Q: What does r2SCAN+rVV10 give for Te$_2$Br$_2$Cl$_2$ [P1, no. 1]?
A: The ΔE$_f$ is -0.47 eV/atom.

Task: estimate the r²SCAN result for Fe$_6$Ge$_5$ [C2/m, no. 12].
Answer: ΔE$_f$ 0.05 eV/atom

Task: estimate the r²SCAN result for SrN2 [I4/mmm].
Answer: ΔE$_f$ -0.65 eV/atom

Task: estimate the r2SCAN+U+rVV10 result for Mg$_2$Ga$_2$Ti$_2$O$_9$ [P-3c1, no. 165] (spin-paired calculation).
Answer: ΔE$_f$ -2.84 eV/atom

Task: estimate the r²SCAN result for Zr$_3$NiO [Cmcm, no. 63].
Answer: ΔE$_f$ -1.40 eV/atom

Task: estimate the r2SCAN+rVV10 result for Pb7SiTe8 [Fm-3m].
Answer: ΔE$_f$ -0.36 eV/atom

Q: What does GGA-PBEsol give for ZrTi$_3$N$_4$ [Cmmm, no. 65]?
A: The ΔE$_f$ is -1.88 eV/atom.

Q: What does r2SCAN+rVV10 give for BaZn(CO$_3$)$_2$ [R3, no. 146]?
A: The ΔE$_f$ is -2.03 eV/atom.

Task: estimate the r2SCAN+rVV10 result for GdRhZn$_4$ [P-6m2, no. 187].
Answer: ΔE$_f$ -0.46 eV/atom

Task: estimate the r2SCAN+U result for Mn$_3$TeO$_6$ [R-3, no. 148].
Answer: ΔE$_f$ -1.80 eV/atom

Q: What does r2SCAN+rVV10 give for Sc$_3$Si$_5$ [P-62m, no. 189]?
A: The ΔE$_f$ is -0.65 eV/atom.
Measurements on Sc3Si5 (AlB2 type, P6/mmm) find a formation enthalpy of -569 kJ/mol, or -0.737 eV/atom (298 K).

Q: What does r²SCAN give for Ti$_5$TaOs$_4$ [R-3m, no. 166]?
A: The ΔE$_f$ is -0.59 eV/atom.

Task: estimate the r²SCAN result for MgIn$_2$SnN$_4$ [I-42m, no. 121].
Answer: ΔE$_f$ -0.28 eV/atom

Q: What does r2SCANh give for CdZn$_2$O$_3$ [Cc, no. 9]?
A: The ΔE$_f$ is -1.48 eV/atom.

Q: What does r2SCAN+U give for CrGeO$_4$ [I4$_1$md, no. 109]?
A: The ΔE$_f$ is -1.98 eV/atom.

Q: What does r²SCAN give for LaNi$_4$Ga [P-6m2, no. 187]?
A: The ΔE$_f$ is -0.37 eV/atom.